{"compound": "Mg4Te5Zn", "space_group": "R3m, rhombohedral", "method": "LDA", "electron band mass [m0]": 0.14}
{"compound": "BaCdF4", "space_group": "Cmcm, orthorhombic", "method": "LDA", "electron band mass [m0]": 0.52}
{"compound": "Cd2Zn2SeTe3", "space_group": "R3m", "method": "HSE06", "electron band mass [m0]": 0.13}
{"compound": "B2GaN2P", "space_group": "I-4m2, tetragonal", "method": "r2SCAN", "remark": "doubtful", "electron band mass [m0]": 0.47}
{"compound": "SrN3F", "space_group": "P21/m", "method": "BEEF-vdW", "electron band mass [m0]": 1.41}
{"compound": "Ca2CdSe6Zn3", "space_group": "P3m1, trigonal", "method": "r2SCAN", "electron band mass [m0]": 0.17}
{"compound": "BeMn3S4", "space_group": "Cm", "method": "PBEsol", "remark": "doubtful", "electron band mass [m0]": 2.27}
{"compound": "Cd4HgS4Se", "space_group": "R3m, rhombohedral", "method": "SG4", "electron band mass [m0]": 0.06}
{"compound": "BiO4P4Sb3", "space_group": "P1, triclinic", "method": "rVV10", "electron band mass [m0]": 0.25}
{"compound": "Mg2O8P2Sr", "space_group": "R-3, rhombohedral", "method": "MGGAC", "electron band mass [m0]": 0.44}
{"compound": "half-Heusler GeIrNb", "method": "WC", "electron band mass [m0]": 0.22}
{"compound": "Pb2Se3Te2Zn3", "space_group": "R3m, rhombohedral", "method": "r2SCAN", "electron band mass [m0]": 0.61}
{"compound": "CdMoO6Sr2", "space_group": "I4/m, tetragonal", "method": "r2SCAN+D3(BJ)", "electron band mass [m0]": 2.69}
{"compound": "As2GeSb2SiZn2", "space_group": "C2, monoclinic", "method": "r2SCAN", "remark": "doubtful: the gap is so narrow that the bands may be inverted", "electron band mass [m0]": 0.14}
{"compound": "AcHLiP", "space_group": "P4/nmm, tetragonal", "method": "r2SCAN", "electron band mass [m0]": 0.29}
{"compound": "Cd5MgS4Se2", "space_group": "Cm, monoclinic", "method": "PBEsol", "electron band mass [m0]": 0.12}
{"compound": "Cu4KRbTe4Tl2", "space_group": "C2/m, monoclinic", "method": "HISS", "remark": "doubtful", "electron band mass [m0]": 0.38}
{"compound": "La2NaNbO6", "space_group": "R3, rhombohedral", "method": "HSE06", "electron band mass [m0]": 2.20}
{"compound": "BeMgP4Pb2", "space_group": "I-4, tetragonal", "method": "PBEsol+D3(BJ)", "remark": "doubtful: the gap is so narrow that the bands may be inverted", "electron band mass [m0]": 0.20}
{"compound": "MgAl2Se4", "space_group": "P-42m", "method": "r2SCAN+D3(BJ)", "electron band mass [m0]": 0.25}
{"compound": "AlInO8V2", "space_group": "C2/m, monoclinic", "method": "r2SCAN", "remark": "doubtful", "electron band mass [m0]": 4.85}
{"compound": "Li2ZnGeTe4", "space_group": "I-42m", "method": "r2SCAN", "electron band mass [m0]": 0.25}
{"compound": "Cl3NaZn", "space_group": "R-3, rhombohedral", "method": "HISS", "electron band mass [m0]": 0.40}
{"compound": "Cs3SeTaTe3", "space_group": "R3m, rhombohedral", "method": "PBEsol", "electron band mass [m0]": 0.96}
{"compound": "Cs2SrGe2Se2S2", "space_group": "C2/m", "method": "r2SCAN", "electron band mass [m0]": 0.35}
{"compound": "NaLiZnSnSe4", "space_group": "Pc", "method": "PBEsol", "electron band mass [m0]": 0.24}
{"compound": "GaIn4As3P2", "space_group": "R3m", "method": "HSEsol", "electron band mass [m0]": 0.06}
{"compound": "C2CuNa", "space_group": "P4/mmm, tetragonal", "method": "rev-vdW-DF2", "electron band mass [m0]": 0.35}
{"compound": "Al3GaInP6Sc", "space_group": "P3, trigonal", "method": "HSE06", "electron band mass [m0]": 0.48}
{"compound": "Al4BiP2Sb", "space_group": "P-4m2, tetragonal", "method": "r2SCAN", "electron band mass [m0]": 0.26}
{"compound": "K2O6TeZr", "space_group": "Fm-3m, cubic", "method": "r2SCAN", "electron band mass [m0]": 0.41}
{"compound": "FO2SbZn", "space_group": "P21/m, monoclinic", "method": "rVV10", "electron band mass [m0]": 0.70}